Within PET-OMat-S (machine-learned potential), Hf3W3CN5 in P3m1, trigonal is found to have a V/N of 11 Å^3/atom.
the yttrium scandium indium nitride Y2Sc5InN8 in P4/mmm, tetragonal was studied in r2SCAN, where its average electron effective mass equals 0.28 mₑ.